At the r2SCAN level, CoSi2 in Fm-3m, #225 (fluorite-type structure, in biaxial tension in (110), equal strains in the plane, free along its normal) (remark: not checked against measurements; in r2SCAN an instability sets in before the peak) shows an ideal biaxial strength (first peak of the true stress) of 22.9 GPa, an engineering biaxial strain at the peak stress of 13.8 % and a ratio of the ideal strength to the biaxial modulus of 0.068.

At the HSE06 on r2SCAN geometries level, HfO2 in P21/c, #14 (baddeleyite structure, axes a < b < c, β = 100°, in biaxial tension in (001), equal strains in the plane, free along its normal) (remark: not checked against measurements) shows an ideal biaxial strength (estimated at r2SCAN's peak strain) of 18.2 GPa.

According to RPBE, Rh in Fm-3m, #225 (in biaxial tension in (100), equal strains in the plane, free along its normal) (remark: not checked against measurements; in r2SCAN an instability sets in before the peak) has an ideal biaxial strength (first peak of the true stress) of 20.5 GPa and an engineering biaxial strain at the peak stress of 9.4 %.

According to r2SCAN, Ta in Im-3m, #229 (in biaxial tension in (111), equal strains in the plane, free along its normal) (remark: not checked against measurements; in r2SCAN an instability sets in before the peak) has an ideal biaxial strength (first peak of the true stress) of 35.5 GPa, an engineering biaxial strain at the peak stress of 26 % and a ratio of the ideal strength to the biaxial modulus of 0.120.

According to RPBE, SiO2 in P3121, #152 (α-quartz structure, in biaxial tension in (0001), equal strains in the plane, free along its normal) (remark: not checked against measurements; in r2SCAN an instability sets in before the peak; the crystal gives way abruptly) has an ideal biaxial strength (first peak of the true stress) of 45.6 GPa and an engineering biaxial strain at the peak stress of 34 %.

According to HSE06 on r2SCAN geometries, Ge in Fd-3m, #227 (in biaxial tension in (110), equal strains in the plane, free along its normal) (remark: not checked against measurements; a rough estimate, from a coarse k-mesh) has an ideal biaxial strength (estimated at r2SCAN's peak strain) of 13.0 GPa.

According to PBEsol, Si3N4 in P63/m, #176 (β-Si3N4-type structure, in biaxial tension in (10-10), equal strains in the plane, free along its normal) (remark: not checked against measurements; the crystal gives way abruptly) has an ideal biaxial strength (first peak of the true stress) of 37.7 GPa and an engineering biaxial strain at the peak stress of 11.8 %.